DFT results

We ran transition-state theory on RPBE//r2SCAN+rVV10 on the reaction SiCl3* → SiCl2* + Cl* (decomposition of an adsorbed fragment; the group's Cl moves to a surface Si atom that is two bonds from its site, and its Si atom bonds to a surface Si atom that is two bonds from its site) at the two atoms of one dimer (Si-SiCl3 and Si-Cl) on otherwise clean Si(001)-2×1 (2.36 nm² cell) (remark: r2SCAN+rVV10 missed its lab check on barriers; a state with two lone dangling bonds may have a lower, spin-polarized form) and found that its log10 k (k in s⁻¹) at 400 °C is 6.6, its log10 k (k in s⁻¹) at 600 °C is 8.0, its log10 k (k in s⁻¹) at 800 °C is 9.0 and its log10 k (k in s⁻¹) at 1000 °C is 9.6. We ran transition-state theory on r2SCAN+rVV10 on the reaction O-SiMe2(NMe2)* + H2O2 → O-SiMe(NMe2)(OMe)* + H2O (oxidant's insertion; following O-H* + SiMe2(NMe2)2 → O-SiMe2(NMe2)* + HNMe2; the grafted Si is bonded to one O of the surface) on low-cristobalite SiO2(101) with 4.9 single silanol groups per square nanometre (1.63 nm² cell) (remark: not checked against measurements; a structure isn't fully relaxed) and found that its log10 k (s⁻¹) for barrier crossing from the adsorbed state, 300 °C is -3.2 and its log10 k (s⁻¹) for barrier crossing from the adsorbed state, 400 °C is -0.8. When the reaction SiH3CH3(g) → SiH2CH3* + H* (dissociative adsorption) at the two atoms of one dimer (bare Ge and bare Ge) on 2×1-reconstructed clean Si(001) (2.36 nm² cell) is calculated with transition-state theory on HSE06-D3(BJ)//r2SCAN+rVV10 (remark: r2SCAN+rVV10 missed its lab check on barriers), the log10 k (s⁻¹) for barrier crossing from the adsorbed state, 800 °C is 9.4 and the log10 k (s⁻¹) for barrier crossing from the adsorbed state, 1000 °C is 9.8. We ran transition-state theory on r2SCAN+rVV10 on the reaction SiH2(g) + CH3* → CH2(SiH3)* (insertion in a surface bond) at a surface C atom on otherwise H-covered 4H-SiC(000-1) (a neighbouring C bears H, 0.98 nm² cell) (remark: not checked against measurements) and found that its log10 k (s⁻¹) for barrier crossing from the adsorbed state, 1100 °C is 10.0 and its log10 k (s⁻¹) for barrier crossing from the adsorbed state, 1350 °C is 10.4. We ran transition-state theory on rev-vdW-DF2//r2SCAN+rVV10 on the reaction AsH3(g) → AsH2* + H* (dissociative adsorption; AsH2 goes to the Si atom and H to the Ge atom) at the two atoms of one dimer (bare Si and bare Ge) on bare Si0.75Ge0.25(001)-2×1 surface, epitaxially strained to silicon (−1.0%) (2.36 nm² cell) (remark: r2SCAN+rVV10 missed its lab check on barriers; one random arrangement of the alloy) and found that its log10 k (s⁻¹) for barrier crossing from the adsorbed state, 800 °C is 9.6 and its log10 k (s⁻¹) for barrier crossing from the adsorbed state, 1000 °C is 10.1. When the reaction NH2* + H* → NH3(g) (recombinative desorption) at two neighbouring top atoms (B-NH2 and Ga-H) on otherwise H-covered GaN(0001) (H on three top atoms in four, 1.05 nm² cell) is calculated with transition-state theory on rev-vdW-DF2//r2SCAN+rVV10 (remark: r2SCAN+rVV10 missed its lab check on barriers; the products lie above the transition state; the reference surface relaxed to a lower form), the log10 k (k in s⁻¹) at 700 °C is 6.7, the log10 k (k in s⁻¹) at 900 °C is 7.8 and the log10 k (k in s⁻¹) at 1100 °C is 8.5.